r²SCAN+rVV10 gives the reaction Ga(CH3COO)* + CH3COOH(g) → Ga(CH3COO)2* + H* (on O) at a top Ga atom (originally bonded to 3 O) on bare (010) face of beta-phase Ga<sub>2</sub>O<sub>3</sub> (A = 1.37 nm² per surface cell) (remark: not checked against measurements; a state may be metastable; the surface is metastable, as it has a lower form) a reaction energy of ligand uptake of -3.19 eV.
HSE06 (partly with r²SCAN force constants) + T-matrix and Boltzmann transport predicts that a lead substitutional (PbSi) in Si (zero net charge) (remark: the same calculation in r2SCAN missed its lab check) has a lattice contribution to the thermal conductivity at 300 K with 1 × 10¹⁷ defects per cm³ of 171 W m-1 K-1, a κ<sub>L</sub> at 300 K with 1 × 10¹⁸ defects/cm³ of 159 W m-1 K-1, a lattice thermal conductivity at 300 K for a defect concentration of 1 × 10¹⁹ cm⁻³ of 126 W m-1 K-1 and a lattice thermal conductivity (LTC) with 1 × 10^20 defects/cm^3 at T = 300 K of 61.8 W m-1 K-1.
r²SCAN + Boltzmann transport with a constant mean free path predicts that the La-Rh-Cd compound La<sub>2</sub>Rh<sub>2</sub>Cd (space group P4/mbm, tetragonal) (r2SCAN-optimized geometry) (remark: this method missed its lab check) has a Hall carrier concentration n<sub>H</sub> at 295 K (from the magnitude of the mean R<sub>H</sub>) of 1.58 ×10²² cm⁻³ and a Hall mobility at 295 K normalized to a 1 nm mean free path of 1.66 cm²/Vs.
r²SCAN+rVV10 on r²SCAN geometries predicts that the recoil ejection of O from the surface of clean (-111) surface of monoclinic ZrO<sub>2</sub> (outward normal impulse on the oxygen atom, bound to the surface via 3 zirconium neighbors and recessed 0.45 Å from the highest atom, 1.33 nm² simulation cell at 0 K) (remark: not checked against measurements) has a single-point removal energy of neutral O with no geometry optimization of 9.47 eV.
DD-r²SCAN predicts that a fluorine interstitial (F<sub>i</sub>) in indium gallium zinc oxide InGaZnO<sub>4</sub> (space group P2/m, monoclinic) (ordered cation arrangement, net magnetization 1 μB (q = 0), 0 μB (q = -1)) (remark: such values missed their lab check) has a vertical emission energy for radiative electron capture at charge state 0 of 0.58 eV, a vertical excitation energy from the defect level to the CBM, initial charge state -1 of 3.72 eV, a vertical PL energy, valence band hole captured by the defect at q = -1 of 0.36 eV and a vertical optical ionization energy, hole to the valence band, initial charge state 0 of 3.50 eV.
scalar-relativistic LDA predicts that an isolated pair of neutral B and Ar atoms (lowest electronic state found, relative to the separate atoms) (remark: not checked against measurements) has an interatomic potential energy U(r) at r = 0.07 Å of 11567.3 eV, an interatomic potential energy U(r) at r = 0.1 Å of 6857.5 eV, an interatomic potential energy U(r) at r = 0.125 Å of 4831.5 eV, an interatomic potential energy U(r) at r = 0.15 Å of 3586.9 eV, an interatomic potential energy U(r) at r = 0.2 Å of 2183.1 eV and an interatomic potential energy U(r) at r = 0.25 Å of 1422.4 eV.
r²SCAN with half a core hole gives an O atom (neighbours Zn at 2.01 Å (which has 4 O), In at 2.11 Å (5 O), In at 2.17 Å (7 O), In at 2.30 Å (6 O); 2.51 Å from the defect) at an O vacancy (charge +2; the missing O was bonded to 2 In and 1 Zn; nearest metals Zn at 2.0 Å, In at 2.4 Å, In at 2.5 Å, In at 3.4 Å and In at 3.5 Å) in amorphous indium gallium zinc oxide with an atomic ratio of In:Ga:Zn = 5:1:3 (remark: such values missed their lab check; a learned potential made the glass) a shift in the O K-edge absorption threshold with respect to the same atom without the defect of -0.01 eV and an O K-edge XAS centroid shift vs. the same atom in the defect-free structure of -0.15 eV.
optB88-vdW//rev-vdW-DF2 gives the loss of one H atom from adsorbed SiH(CH<sub>3</sub>)<sub>3</sub> to the Ru(0001) surface, leaving Si(CH<sub>3</sub>)<sub>3</sub>* and H* (remark: the same calculation in rev-vdW-DF2 missed its lab check; it probably has a faster way to split; the saddle is mainly another motion than the bond's breaking) an activation energy (E<sub>a</sub>) relative to the adsorbed reactant state of 0.13 eV and a saddle-point energy with respect to the gaseous reactant of -0.38 eV.
a mean-field microkinetic model on r²SCAN+rVV10//rev-vdW-DF2 (worse than guessing on published processes) gives thermal atomic layer deposition of NiSi<sub>2</sub> from Ni(PF<sub>3</sub>)<sub>4</sub> followed by SiH<sub>2</sub>I<sub>2</sub> on the Si-terminated NiSi<sub>2</sub>(111) surface (doses: 10 Pa for 2 s then 100 Pa for 10 s, with 5 s purges) (remark: this model missed its lab check; no growth of NiSi2; that may be false, as this functional puts deposition too far uphill; not yet steady) a net Ni gain per ALD cycle at a substrate temperature of 300 °C of 0.00 atoms/nm² and a net Si gain per ALD cycle at a substrate temperature of 300 °C of 0.00 atoms/nm².
r²SCAN-D4//ωB97X-D3(BJ) gives the gas-phase dissociation ZnEt(NEt2) → ZnEt + NEt2 (remark: not checked against measurements) a BDE(0 K) of 2.82 eV.
r²SCAN+rVV10 gives the reaction BuCHCH2 → C6H11* + H* (by C-H scission, on the surface's metal atoms; BuCHCH2 = 1-hexene) on pristine TiN(100) (slab cell with a surface area of 1.16 nm²) (remark: this method missed its lab check on barriers; crowded by its periodic images) an E<sub>a</sub> from the adsorbed state of 1.33 eV.
r²SCAN-D4//ωB97X-D3(BJ) predicts that electron-impact cracking of AlCl₂(NH₃) gas to AlCl(NH₃)⁺ + Cl + 2e⁻ (remark: not checked against measurements) has a thermodynamic threshold energy at 0 K of 11.00 eV.
RPBE-D3//r²SCAN+rVV10 gives SiH2Me2 adsorbed on α-cristobalite SiO2(101) with 4.9 single silanols per nm² (adsorbed without dissociation, 0.61/nm²) (remark: the same calculation in r2SCAN+rVV10 missed its lab check) an adsorption energy (negative if bound) of -0.37 eV.
DFT (LDA) gives tetragonal (P42/nmc) ZrO2 with Be on 3.12% of the cation sites and compensating vacancies on 1.56% of the O sites (clamped to the polar phase's (001) plane at +2% biaxial strain, in its own lowest orientation, one quasi-random Zr31BeO63 cell) (remark: not checked against measurements; the tetragonal cell is distorted, and is tetragonal only on average) an ε<sub>∞</sub> (mean) of 5.27.
PBEsol on rescaled r²SCAN geometries gives a free-standing 0.96 nm diameter [111] nanowire of RhAl (space group Pm-3m) (28 atoms per repeat, as Al14Rh14) (remark: not checked against measurements) an energy per atom relative to the bulk crystal at 0 K of 0.848 eV/atom and an excess energy normalized by the nominal surface area at 0 K of 2.47 J m-2.
r²SCAN + a wind-force scattering model gives the exchange of a solute Mo atom with a neighboring Rh vacancy in Rh (space group Fm-3m, cubic) (jump vector (0, 0.5, 0.5) in fractional coordinates, jump length 2.69 Å) (remark: this method missed its lab check; its sign is often wrong in transition metals) a wind effective valence times resistivity, K, with the current parallel to the atomic jump (negative sign for a wind force along the electron flow) of 136 μΩ·cm.
optB88-vdW//rev-vdW-DF2 gives the reaction SiN(CH3)2* + H* → HN(CH3)2* + Si* on Ru/Si-terminated CsCl-type RuSi(110) (remark: the same calculation in rev-vdW-DF2 missed its lab check; the saddle is only one stage's, and another may be higher; DFT didn't follow the whole path) an activation energy relative to the separately adsorbed reactants of 1.75 eV.
harmonic transition-state theory on optB88-vdW//rev-vdW-DF2 predicts that the formation of Mo(CO)₃* and CO* from Mo(CO)₄* on (101̄1)-oriented hexagonal MoSi₂ with a terminating Si layer (remark: the same calculation in rev-vdW-DF2 missed its lab check on barriers) has a log10 of the forward rate coefficient in s⁻¹ at 200 °C of 7.7, a log10 of the forward rate coefficient in s⁻¹ at 300 °C of 8.8, a log10 of the forward rate coefficient in s⁻¹ at 400 °C of 9.5 and a log10 of the reverse rate coefficient in s⁻¹ per surface site at 300 °C, for unit coverages of the reacting species of 1.7.
transition-state theory on optB88-vdW//r²SCAN+rVV10 gives the reaction O-H* + HfCp2Me2 → O-Hf(C5H5)2Me* + CH4 (HfCp2Me2 = bis(cyclopentadienyl)dimethylhafnium) on a-HfO<sub>2</sub> with a surface OH coverage of 6.7 per nm² (supercell area 1.19 nm², p<sub>gas</sub> = 10 Pa) (remark: r2SCAN+rVV10 missed its lab check on sticking probabilities; one patch of a glass that a learned potential made) a log10 of the net rate per site in s⁻¹ at 150 °C, for this reaction in the absence of competing ones of 1.6, a log10 of the net rate per site in s⁻¹ at 250 °C, for this reaction in the absence of competing ones of 1.6, a log10 of the net rate per site in s⁻¹ at 350 °C, for this reaction in the absence of competing ones of 0.9 and a log10 of the net rate per site in s⁻¹ at 450 °C, for this reaction in the absence of competing ones of 0.5.
RPBE//r²SCAN+rVV10 predicts that the reaction HCl(g) → Cl(surface) + 1/2 H2(g) on initially bare GaAs(110), after adsorbing 11.8 Cl per nm² (1.35 nm² cell) (remark: r2SCAN+rVV10 missed its lab check on metals; a rebuilt layer, which a real surface needn't reach) has a coverage-averaged reaction energy, 0 → this coverage of -0.34 eV.
B2GP-PLYP-D3(BJ)//ωB97X-D3(BJ) gives the gas-phase dissociative electron attachment e⁻ + CBr3 → CBr2⁻ + Br (remark: not checked against measurements) a thermodynamic threshold energy at 0 K of 0.41 eV.
HSE06 (relaxed in HSE06) predicts that H interstitial defect in amorphous In<sub>2</sub>O<sub>3</sub> (N = 180 atoms, sample 4, E<sub>F</sub> − E<sub>CBM</sub> = 0, with respect to ½H<sub>2</sub>) (remark: a learned potential made the glass; not checked against measurements) has a minimum formation energy among the sites for charge +1 of -1.68 eV and a defect formation energy at the lowest-energy site (q = -1, only the hydride counted for q = -1) of 0.60 eV.
r²SCAN+rVV10 predicts that the reaction Hf(NEtMe)4 → Hf(NEtMe)3* + NEtMe* (Hf(NEtMe)4 = tetrakis(ethylmethylamido)hafnium) on Mo(110) (clean surface) (slab cell with a surface area of 1.12 nm²) (remark: not checked against measurements) has a reaction energy from the separated reactants to the adsorbed products, with the surface annealed of -3.55 eV.
HSE06 ΔSCF on r²SCAN geometries gives a vacancy–fluorine defect pair (VZr–FO) in ordered Hf<sub>0.5</sub>Zr<sub>0.5</sub>O<sub>2</sub> (space group Pc, monoclinic) (polar orthorhombic phase, Hf and Zr in alternate (001) planes, charge -1, on the O site with 2 Hf at 2.04 to 2.13 Å and 1 Zr at 2.17 Å, atom: O with 1 O at 1.49 Å and 1 Hf at 2.12 Å, 1.7 Å from the defect) (remark: such values missed their lab check) an oxygen 1s core-electron binding energy minus its value at the same site in the defect-free lattice of 1.39 eV and an O 1s core-level binding energy shift relative to the average over O sites in the perfect crystal of 1.15 eV.